Simulation summary

## chrome carbide (Cmcm), +3% biaxial strain in the (001) plane
HSE06 results
theoretical band gap: 0.00 eV
expt.: unstrained Cr3C2 (Pnma): band gap = 0 eV (metallic, no gap)

## SbInF6 (R-3)
SevenNet-0 (machine-learned potential) results
remark: doubtful: it relaxed to a cell whose proportions differ from the given one's by over 8%
volume: 18.7 Å³/atom

## CdZnSe2 (P3m1)
r²SCAN results
volume: 25.8 Å³/atom

## Ca2Cs2PAs (P4mm), on the lattice of Cs2Sr2PAs
HSE06 results
elastic constant C33: 19.87 GPa
elastic constant C44: 5.10 GPa
Poisson's ratio (Hill average): 0.215
longitudinal speed of sound in a polycrystal: 2.875 km/s
transverse speed of sound in a polycrystal: 1.733 km/s
elastic Debye temperature: 166.3 K

## Au3Ta (Pmmn)
SevenNet-0 (machine-learned potential) results
shear modulus (Hill average): 15.74 GPa
Young's modulus (Hill average): 45.88 GPa
Poisson's ratio (Hill average): 0.457
longitudinal speed of sound in a polycrystal: 3.313 km/s
transverse speed of sound in a polycrystal: 0.933 km/s
elastic Debye temperature: 121.5 K

## Cu2ZnSnSSe3 (P1), -1.5% uniaxial strain along [001]
r²SCAN results
energy relative to the unstrained cell: 1.221 meV/atom
uniaxial stress, positive in tension: -1.139 GPa

## lithium aluminum disulfide (R3m)
PET-MAD-S 1.6 (machine-learned potential) results
shear modulus (Hill average): 21.12 GPa
Young's modulus (Hill average): 57.15 GPa
elastic constant C11: 144.5 GPa
elastic constant C12: 49.37 GPa
elastic constant C13: 17.78 GPa
elastic constant C33: 130.0 GPa

## C14H6Mn2O6 (P-1), at 6 GPa
PBEsol+DMFT results
largest lasting moment of a d shell in the paramagnet: 0.053 μB
largest instantaneous moment of a d shell: 1.649 μB

## Cd4SSe2Te (P-4m2)
PBEsol results
electron effective mass: 0.05 m_e

## BiNa2CsSe4 (I-42m)
r²SCAN results
shear modulus (Hill average): 7.68 GPa
Young's modulus (Hill average): 20.15 GPa
elastic constant C11: 36.85 GPa
elastic constant C12: 17.73 GPa
elastic constant C13: 10.68 GPa

## CuNiLa2 (P4/mmm)
PBEsol results
volume: 22.1 Å³/atom

## C6H6In2F2O4 (P-1), at 1 GPa
rVV10 results
electron effective mass: 0.95 m_e

## FeLu3O6 (Cmc21), on the lattice of La3FeO6
HSE06 results
remark: doubtful: a control may not isolate what it is meant to, or may not be quite as described
theoretical band gap: 3.90 eV

## hexagonal molybdenum phosphide, +3.6% shear strain between [11-20] and [0001]
PET-MAD-S 1.6 (machine-learned potential) results
energy relative to the unstrained cell: 8.943 meV/atom
shear stress: 5.517 GPa

## Mg2AgF5 (Cmcm)
r²SCAN results
theoretical smallest direct gap: 2.780 eV

## aluminum monoselenide, 2D sheet, +2% biaxial strain in its plane
PBEsol results
remark: without LO-TO splitting
highest zone-center phonon: 448 cm-1